Computed values

Within r2SCAN+rVV10, the band of the Zr-O stretch of O bonded to Hf and Zr (mixed with the antisymmetric Zr-O stretch of O bonded to Hf and three Zr; one mode per cell) at the reacting site after the step O-HfCl3* + H2O → O-HfCl2(OH)* + HCl (earlier: HfCl4 binds at O-H and loses Cl as HCl) on hydroxylated (-111) surface of monoclinic ZrO2 with 4.5 bridging OH groups per nm² (1.3 nm² cell) (remark: the product may have lower forms; less sure, as it couples to atoms that were held) is found to have a contrib. of named motion to band of 54 %.
Mo(CH2CHCH2)Cp(CO)2 adsorbed on Mo(321) precovered with 10.8 H per nm² (1.67 nm² cell) was studied in RPBE//rev-vdW-DF2 (remark: the same calculation in rev-vdW-DF2 missed its lab check on clean surfaces; an adsorbate's ring lies on the surface, and has nearly left its metal), where its adsorption energy (negative values indicate binding) equals 0.74 eV.